With r2SCAN+rVV10, we obtain for a single Zr adatom on Rh(111) (remark: this method missed its lab check on barriers; the slab's magnetism may be an artefact) a hopping diffusion barrier in the easiest direction of 0.299 eV.

Calculations on a surface O atom (bonded to Si, and to Al of the adsorbate; 0.1 Å below the adsorbate-free surface's top heavy atom) beside reacted Al(NMe2)3 (turned into C6H19AlN3 (with H from the slab, on O)) on Si(100)-(2×1) with every dimer capped by one OH and one H, the OH groups aligned on one side of the row (adsorption density 0.85 nm⁻²) with r2SCAN ΔSCF on r2SCAN+rVV10 geometries (remark: its lab check passed, but had no case like this; the surface is metastable, as it has a lower form; other products may be lower) yield a core-level O 1s binding energy (from the vacuum level of the adsorbate-free surface, calibrated to one measured line) of 534.96 eV.

With HSE06, we obtain for a •N≡Ga3 dangling bond with an added F, near the interface of SiO₂ on polar-face GaN (N-face GaN(0001̄)/SiO₂, interface no. 2, 1.0 Å on the GaN side) (remark: one site in one model; the passivant doesn't stay bonded at the defect; the defect moves or rebonds away from this site; this method missed its lab check) an isotropic N-14 hyperfine coupling of the atom with the most spin (charge state -1) of 35.6 MHz.

Calculations on a gain peak (mostly the rock of CH3 bonded to C; the higher in wavenumber of 2 such) in the infrared difference spectrum (after less before, reacting groups only, field normal to the surface, 20 cm-1 line width) of the step AlMe2(OiPr) → AlMe(OiPr)* + Me* on clean Mo(110) (in-plane cell area of 1.1 nm²) with r2SCAN+rVV10 (remark: not checked against measurements; the product may have lower forms) yield an infrared intensity gained (per cell, as that of one line of the same height) of 14 km/mol.

With DD-RSH-CAM, we obtain for Pb-site Ir in tetragonal PbTiO₃ a distance from the Ir atom to its nearest neighbour, O (charge -1) of 2.03 Å and a displacement of the Ir atom from the lattice site (charge -1) of 1.54 Å.

Calculations on Si/MgO(100) (single adatom, bare surface) with transition-state theory on r2SCAN+rVV10 (remark: this method missed its lab check on barriers; assumes that the spin changes freely along the path) yield a rate per path of hopping in the easiest direction (25 °C) of 4.4e-06 s⁻¹, a rate per path of hopping in the easiest direction (100 °C) of 0.016 s⁻¹, a rate per path of hopping in the easiest direction (250 °C) of 170 s⁻¹ and a rate per path of hopping in the easiest direction (400 °C) of 31000 s⁻¹.

Calculations on the elementary step TaBr₅* → TaBr₄* + Br* on Al₃Ta(110) (Al termination) with C₂H₅ pre-adsorbed at 5.0 per nm² (in-plane cell area 1.4 nm²) with rev-vdW-DF2 (remark: this method missed its lab check on clean surfaces' barriers; the layer rearranges into a higher form than its reference, and a lower one may exist; it binds differently on the clean surface) yield an energy of the transition state less that on the clean surface, both relative to the gas of 2.39 eV.

With PBEsol on r2SCAN geometries, we obtain for substitutional tantalum on an titanium site in a-Ru₅₀Ti₅₀ (mean value over the sites sampled) (remark: not checked against measurements; a learned potential made the glass; only 1 site gave a value) a substitution energy (against bulk Ta and bulk Ti) of 0.45 eV.

With r2SCAN+rVV10//rev-vdW-DF2, we obtain for CH₃O adlayer on Al-terminated Ni₂Al₃(101̄1) (in-plane cell area 1.21 nm²) (remark: not checked against measurements; the surface itself rearranges; at best metastable in rev-vdW-DF2; the program warned about an electronic state; may be far too high, as forms that rebuild the surface were set aside) a mean formation energy per adsorbate (12.4 per nm², against CH4(g), H2O(g) and H2(g)) of 0.17 eV.

Calculations on the etch step (*C)3Si• + Br2(g) → (*C)3SiBr + Br(g) (the dangling bond taking Br from Br2) on 4H-SiC(0001) slab whose top-layer Si atoms are each capped with a single H (simulation cell of 0.98 nm²) with r2SCAN+rVV10 (remark: on the hexagonally stacked one of this polytype's two terraces) yield a length of the new Si-Br bond in the product of 2.25 Å.

With optB86b-vdW on r2SCAN geometries, we obtain for Al-site Be in Mo₃Al [Pm3̄n] (remark: not checked against measurements) a solution energy (against bulk Be and bulk Al) of 0.84 eV.

With harmonic transition-state theory on r2SCAN+rVV10//rev-vdW-DF2, we obtain for the reaction CH3CHCH2* → CH2CHCH2* + H* on Ni-terminated δ-Ni2Si(100) (axes b < a < c) precovered with 13.4 Si per nm² (1.05 nm² cell) (remark: the same calculation in rev-vdW-DF2 missed its lab check on clean surfaces' barriers; the barrier may be too high, as the path starts above the reactants' lowest state; the surface itself rearranges) a log10 of the reaction probability per collision from the gas (300 °C) of 0.0.